Computed values

Q: What does r²SCAN+rVV10 give for Sr8As5I (space group I-4)?
A: The Sr–As nearest-neighbor distance is 3.06 Å and the Sr–I nearest-neighbor distance is 3.34 Å.

Q: What does r²SCAN+rVV10 give for KNaCeBr6 (space group P42nm)?
A: The energy separation ΔE to the next valence band is 0.00 eV.

Q: What does r²SCAN+rVV10 give for Cs2AuI4 (space group P4/mmm)?
A: The separation of the two highest valence bands in the VBM spin channel is 1.18 eV.

Task: estimate the r²SCAN+U+rVV10 result for Cr(NH3)F3 (space group Aem2).
Answer: N–H nearest-neighbor distance 1.02 Å, H–F nearest-neighbor distance 1.87 Å and Cr–F nearest-neighbor distance 1.89 Å

Task: estimate the r²SCAN+rVV10 result for C3H5N5O6 (space group P-1).
Answer: conduction-band density-of-states effective mass 20 m₀, CB effective density of states at room temperature 2.2e+21 per cm³, energy difference between the first and second conduction bands 0.03 eV, mh* 8.0 m₀, hole density-of-states effective mass 6.9 m₀ and effective density of states at the valence band edge at room temperature 4.5e+20 per cm³

Q: What does r2SCAN give for CuVF6 (space group I4/mmm)?
A: The effective density of states at the valence band edge at room temperature is 5e+20 per cm³, the separation of the two highest valence bands in the VBM spin channel is 0.78 eV and the energy separation between the spin-up and spin-down valence-band maxima is 1.70 eV.

Q: What does r2SCAN give for MnSc2Se4 (space group Fd-3m)?
A: The absolute value of eQV_zz/h at the scandium nucleus is 1.75 MHz, the highest zero-field quadrupole resonance frequency of the Sc nuclei is 0.374 MHz, the Vzz at the Se nucleus is 5.79 ×10²¹ V/m² and the ηQ(Se) is 0.00.

Task: estimate the r2SCAN result for Mg3Ag2Ga9 (space group Immm).
Answer: formation energy -0.06 eV/atom

Q: What does r²SCAN+rVV10 give for La8P3SeS4 (space group R-3m)?
A: The compression modulus is 82 GPa.

Q: What does r²SCAN shifted to the HSE06 gap give for KPt2S3 (space group R-3m)?
A: The refractive index for 589 nm light polarised normal to the c axis is 3.46 and the RI at 589 nm (along c) is 2.65.

Task: estimate the r2SCAN result for HfZrTiNi4As4 (space group Pm).
Answer: ωp 1.10 eV, RMS Fermi velocity 1.89 ×10⁵ m/s, product of resistivity and mean free path 87.0 ×10⁻¹⁶ Ω m², smallest principal plasma frequency 0.91 eV, highest plasma frequency ωp in any direction 1.20 eV and product of resistivity and electron mean free path along the most favourable axis 74.4 ×10⁻¹⁶ Ω m²

Task: estimate the r2SCAN result for Sr3MgSiN4 (space group Pnna).
Answer: b-axis electron effective mass 0.35 m₀, effective mass of electrons along the crystallographic c axis 0.45 m₀ and electron mass parallel to the a-axis 0.49 m₀

Q: What does r2SCAN give for MgPd2ZnAl2 (space group P-3m1)?
A: The Pd 4d PDOS per atom integrated over occupied states is 9.5, the centre of gravity of the occupied Pd 4d states with respect to the Fermi energy is -4.04 eV, the Zn 3d PDOS per atom integrated over occupied states is 9.9, the centre of gravity of the occupied Zn 3d states with respect to the Fermi energy is -8.29 eV, the Al 3p PDOS per atom integrated over occupied states is 2.7 and the centre of gravity of the occupied Al 3p states with respect to the Fermi energy is -3.94 eV.

Q: What does r2SCAN give for Y3IrSn2 (space group Pnma)?
A: The Sn 5p PDOS per atom integrated over occupied states is 3.2 and the centre of gravity of the occupied Sn 5p states with respect to the Fermi energy is -2.24 eV.

Task: estimate the r2SCAN result for Hf2TiB2 (space group Immm).
Answer: Hf 5d PDOS at EF (states/eV/Hf atom) 0.45, Ti 3d PDOS at EF (states/eV/Ti atom) 0.57 and B 2p PDOS at EF (states/eV/B atom) 0.066

Task: estimate the r2SCAN result for BaCuZn2F8 (space group P-1).
Answer: magnetisation μ0M 0.067 T